Simulation summary

Zr-doped wurtzite GaN with Zr on 12.5% of cation sites and charge-compensating vacancies on 4.17% of cation sites, no applied stress, one quasirandom Ga40Zr6N48 supercell, single-domain homogeneous reversal by way of the h-BN-type structure
functional: r²SCAN+rVV10
remark: this method missed its lab check; real films switch at far lower fields
E_c (intrinsic, max. path slope, forward): 27.9 MV/cm
backward intrinsic coercive field (maximum-slope estimate from the switching path): 27.8 MV/cm

Ru substituting for Al at the Σ5 (310)[001] symmetric tilt grain boundary in θ-CuAl2, one solute atom per 0.91 nm²
functional: r²SCAN
remark: not checked against measurements
Rice-Wang change in work of separation per solute atom, solute left in its as-cleaved position (negative if embrittling): 0.47 eV
ΔW_sep (solute at its as-cleaved surface site): 0.08 J m-2
free surface segregation energy E_seg (bulk CuAl2 substitutional reference, solute not moved from its as-cleaved site, exothermic negative): -0.26 eV

tetragonal BaMg2Si2 [I4/mmm, tetragonal], crystal structure from r2SCAN
functional: PBEsol + Boltzmann transport with a constant relaxation time
remark: the same calculation in r2SCAN missed its lab check on Hall coefficients for a constant mean free path
ordinary Hall coefficient for B ∥ a and ω_cτ ≪ 1 at 295 K (R_H < 0 for electrons): 7.81 ×10⁻¹⁰ m³/C
295 K low-field ordinary Hall coefficient (B along c, electrons negative, holes positive): 1.60 ×10⁻¹⁰ m³/C
low-field ordinary Hall constant at 295 K, averaged over field directions (positive if hole-like): 5.74 ×10⁻¹⁰ m³/C

clean C54-TiSi2(001), reaction [C6H6N]* + MoCl5 → Cl* + [C6H6N]MoCl4 at a full inhibitor layer of aniline (bound by aniline → C6H6N* + H*; 4.5 per nm²), surface cell area 1.57 nm²
functional: r²SCAN+rVV10
remark: not checked against measurements; from a constrained structure, not a true saddle; the slab has a lower form
E_TS relative to the separated reactants: 0.74 eV

HCl adsorbed on bare amorphous Al2O3, coverage 0.90 per nm², intact
functional: RPBE-D3//r²SCAN+rVV10
remark: not checked against measurements; one small patch, and a learned potential made the glass; at best metastable, as a reacted form is lower in r2SCAN+rVV10
electronic adsorption energy ΔE_ads, exothermic negative: -0.49 eV

bare Mo(110) substrate, ordered monolayer of the carboxylic acid C7H6O2 (R-COOH → RCOO* + ½ H2, R = phenyl), packing density 4.09 molecules/nm², 2 per supercell
functional: r²SCAN+rVV10 on rev-vdW-DF2 geometries
remark: not checked against measurements; a carboxylate has bent over, and binds through its carbon too
reaction energy per molecule relative to the uncoated surface and gas-phase molecules (negative = favorable): -2.75 eV

tetragonal yttrium dicarbide, crystal structure from r2SCAN
functional: r²SCAN + SOC
specific Sharvin conductance, (001) plane: 0.824 ×10¹⁵ S/m²
specific Sharvin conductance, (100) plane: 0.658 ×10¹⁵ S/m²
specific Sharvin conductance, (110) plane: 0.606 ×10¹⁵ S/m²
specific Sharvin conductance, (101) plane: 0.709 ×10¹⁵ S/m²
specific Sharvin conductance, (111) plane: 0.648 ×10¹⁵ S/m²

rutile GeO2 [P42/mnm]
functional: HSE06 (as a correction to r²SCAN forces)
lattice constant a: 4.417 Å
c-axis lattice parameter: 2.879 Å
observed: a = 4.396, c = 2.863 Å (tetragonal)